Computed values

Compound; System; Functional; Remark; Result
a-InGaO (In:Ga = 1:2); O atom (bonded to 2 In and 1 Ga at 1.84 to 2.27 Å), non-defective cell, melt-quench realization 7; HSE06 on r2SCAN geometries; "such values missed their lab check; a learned potential made the glass"; ¹⁷O quadrupolar coupling constant C_Q 5.21 MHz
a-InGaO (In:Ga = 2:1); O atom (bonded to 3 In and 1 Ga at 1.97 to 2.22 Å), non-defective cell, melt-quench realization 3; r²SCAN; "such values missed their lab check; a learned potential made the glass"; "¹⁷O quadrupolar coupling constant C_Q 1.61 MHz; electric-field-gradient (EFG) asymmetry η 0.88"
a-In–Ga–Zn–O with cation ratio In:Ga:Zn = 1:3:2; "O atom (bonded to 2 Ga and 2 Zn; 3.47 Å from the defect) at an O vacancy holding one H (charge +1; as H on metal; the missing O was bonded to 2 Ga and 2 Zn; nearest metals Zn at 1.7 Å, Ga at 1.9 Å, Ga at 2.3 Å, Zn at 2.4 Å and Ga at 3.4 Å)"; r²SCAN; "such values missed their lab check; a learned potential made the glass"; "¹⁷O quadrupolar coupling constant C_Q 2.67 MHz; electric-field-gradient (EFG) asymmetry η 0.63"
a-InZnO (In:Zn = 1:2); "O atom (bonded to 1 In and 3 Zn; 2.93 Å from the defect) at an O vacancy holding one H (charge +1; as H on metal; the missing O was bonded to 2 In and 1 Zn; nearest metals Zn at 1.8 Å, In at 2.0 Å, In at 2.3 Å, In at 3.2 Å and Zn at 3.5 Å)"; r²SCAN; "such values missed their lab check; a learned potential made the glass; the sign means little, as η is near 1"; "¹⁷O quadrupolar coupling constant C_Q 2.29 MHz; electric-field-gradient (EFG) asymmetry η 0.98"